Simulation summary

a-Al₂O₃ (7.2 OH/nm²), reaction [C6H6N]* + InMe3 → Me* + [C6H6N]InMe2 (InMe3 = trimethylindium) at a full inhibitor layer of aniline (bound by aniline + OH* → C6H6N* + H2O; 4.5 per nm²), slab cell with a surface area of 1.11 nm² by rev-vdW-DF2//r2SCAN+rVV10 (remark: not checked against measurements; one patch of a glass that a learned potential made; the slab has a lower form) -> transition-state energy (relative to the separated reactants) 1.78 eV, activation barrier (from the adsorbed state) 2.18 eV, reaction energy (from the separated reactants to the adsorbed products) 1.61 eV, reaction energy (from the separated reactants to the separated products) 2.04 eV
clean ruthenium (0001) surface, reaction Ru(tmm)(CO)3 → Ru(tmm)(CO)2* + CO* (Ru(tmm)(CO)3 = tricarbonyl(trimethylenemethane)ruthenium) at a full inhibitor layer of imidazole (bound by imidazole → C3H3N2* + ½ H2; 4.4 per nm²), less one molecule per cell,, 1.57 nm² supercell, gas pressure 10 Pa by transition-state theory on r2SCAN+rVV10 (remark: not checked against measurements; from a constrained structure, not a true saddle; the inhibitors move aside, over an unknown barrier; the product can fall back, so it assumes a further step that takes 1 s; the top may be a constrained point on the way into the layer; with estimated vibrations) -> log10 of the net rate per site in s⁻¹, ignoring competing reactions (150 °C) -7.4, log10 of the net rate per site in s⁻¹, ignoring competing reactions (250 °C) -8.6, log10 of the net rate per site in s⁻¹, ignoring competing reactions (350 °C) -9.5
a-HfO₂ (6.7 OH/nm²), reaction HfCl4 → HfCl3* + Cl* at a full inhibitor layer of hexafluoroacetylacetone (enol) (bound by Hhfac + OH* → C5HO2F6* + H2O; 2.5 per nm²), less one molecule per cell,, slab cell with a surface area of 1.19 nm² by r2SCAN+rVV10 (remark: one patch of a glass that a learned potential made; the reference layer relaxed to a lower form) -> Bader charge of the reacting O atom at the transition state -1.40 e, Bader charge of the reacting Cl atom at the transition state -0.72 e
clean tungsten (110) surface, reaction HfCl4 → HfCl3* + Cl* at a full inhibitor layer of (dimethylamino)dimethyl(3,3,3-trifluoropropyl)silane (bound by SiMe2(C2H4CF3)(NMe2) → SiC6H13NF3* + CH3*; 1.3 per nm²), slab cell with a surface area of 1.48 nm² by optB88-vdW//r2SCAN+rVV10 (remark: not checked against measurements; the inhibitors move aside, over an unknown barrier) -> transition-state energy (relative to the separated reactants) -1.46 eV, activation barrier (from the adsorbed state) 0.16 eV, shift of the transition-state energy by the inhibitor (inhibited less uninhibited surface, each at its best site) 0.98 eV, reaction energy (from the separated reactants to the adsorbed products) -1.59 eV
hydroxylated m-ZrO₂(1̄11) with 4.5 bridging OH/nm², reaction Mo(cht)(CO)3 → Mo(cht)(CO)2* + CO (Mo(cht)(CO)3 = tricarbonyl(cycloheptatriene)molybdenum), 1.33 nm² supercell, gas pressure 10 Pa by transition-state theory on r2SCAN+rVV10 (remark: this method missed its lab check on sticking probabilities; a lower, reacted state exists; the saddle may be that of another motion; with estimated vibrations) -> log10 of the reverse rate constant in s⁻¹ (250 °C) 1.6, log10 of the reaction probability per collision (250 °C) -14.6
Cu2O(100) with 5.6 bridging OH per nm² (a model of copper's native oxide), carrying the product of Ru(cymene)(chd) → C16H21Ru* + H* (by C-H scission, and then H2O leaves to the gas, taking the surface's OH with it), H2 adsorbed, slab cell with a surface area of 1.43 nm² by r2SCAN+rVV10 (remark: not checked against measurements; the precursor's own reaction is doubtful) -> molecular adsorption energy (negative if bound) -0.10 eV
α-cristobalite SiO2(101) with 4.9 OCH3 per nm², reaction OMe* + RuO4 → RuO4(OMe)* (bound by one of its O in the place of that OMe), 1.63 nm² cell by ωB97M-V//r2SCAN+rVV10 (remark: not checked against measurements; its electronic state is in doubt) -> reaction energy (from the separated reactants to the adsorbed products) 0.89 eV
Si(100)-(2×1), with one H on each dimer atom, carrying the product of Ru(PhEt)(Et-chd) → Ru(PhEt)* + Et-chd, H2 adsorbed, slab cell with a surface area of 1.18 nm² by transition-state theory on optB88-vdW//r2SCAN+rVV10 (remark: not checked against measurements; the precursor's own reaction is doubtful) -> Arrhenius activation energy of molecular desorption (250 °C) 0.02 eV, log10 of the rate constant of molecular desorption in s⁻¹ (150 °C) 12.2, log10 of the rate constant of molecular desorption in s⁻¹ (250 °C) 12.3, log10 of the rate constant of molecular desorption in s⁻¹ (350 °C) 12.3, log10 of the rate constant of molecular desorption in s⁻¹ (450 °C) 12.3
bare TaN(100) (cubic, distorted), reaction HfCpCl3 → C5H4Cl3Hf* + H* (by C-H scission, with the H going to the surface's N; HfCpCl3 = trichloro(cyclopentadienyl)hafnium), slab cell with a surface area of 1.54 nm² by r2SCAN+rVV10 (remark: this method missed its lab check on barriers; a structure isn't fully relaxed; the ideal slab's distortion is peculiar to this cell) -> transition-state energy (relative to the separated reactants) -2.33 eV
clean copper (111) surface, reaction C6H9* + H2 → BuCCH + H* at a full inhibitor layer of 1-hexyne (bound by BuCCH → C6H9* + ½ H2; 6.1 per nm²), 1.48 nm² supercell, gas pressure 10 Pa by transition-state theory on rev-vdW-DF2//r2SCAN+rVV10 (remark: r2SCAN+rVV10 missed its lab check on layers' densities and losses; a higher saddle may lie on the way; a lower path may exist) -> log10 of the net rate per site in s⁻¹, ignoring competing reactions (150 °C) -12.4, log10 of the net rate per site in s⁻¹, ignoring competing reactions (250 °C) -9.5, log10 of the net rate per site in s⁻¹, ignoring competing reactions (350 °C) -7.5, log10 of the net rate per site in s⁻¹, ignoring competing reactions (450 °C) -6.0
(0001) facet of wurtzite-type ZnO bearing 5.6 bridging hydroxyl (OH) groups per square nanometer, reaction O-H* + HfCp(NMe2)3 → O-Hf(C5H5)(NMe2)2* + HNMe2 (HfCp(NMe2)3 = (cyclopentadienyl)tris(dimethylamido)hafnium), 1.08 nm² supercell, gas pressure 10 Pa by transition-state theory on rev-vdW-DF2//r2SCAN+rVV10 (remark: this method missed its lab check on sticking probabilities; a lower path may exist; a lower, reacted state exists; includes a rearrangement of the surface; other bonds change too; the adsorbed molecule has a nearly broken bond; the polar slab has an unscreened field) -> log10 of the net rate per site in s⁻¹, ignoring competing reactions (150 °C) 4.1, log10 of the net rate per site in s⁻¹, ignoring competing reactions (250 °C) 4.1, log10 of the net rate per site in s⁻¹, ignoring competing reactions (350 °C) 4.0, log10 of the net rate per site in s⁻¹, ignoring competing reactions (450 °C) 4.0
OH/H₂O-terminated GaN(0001), with OH on 3/4 and H₂O on 1/4 of the topmost Ga atoms, reaction Ru(tmm)(CO)3 → Ru(tmm)(CO)2* + CO (Ru(tmm)(CO)3 = tricarbonyl(trimethylenemethane)ruthenium), 1.05 nm² supercell, gas pressure 10 Pa by transition-state theory on ωB97M-V//r2SCAN+rVV10 (remark: r2SCAN+rVV10 missed its lab check on sticking probabilities; the polar slab has an unscreened field; the slab has a lower form) -> Arrhenius activation energy of the reaction from the adsorbed state (250 °C) 1.56 eV, log10 of the rate constant of the reaction from the adsorbed state in s⁻¹ (250 °C) -1.9, log10 of the reverse rate constant in s⁻¹ (250 °C) 7.5, log10 of the reaction probability per collision (250 °C) -14.9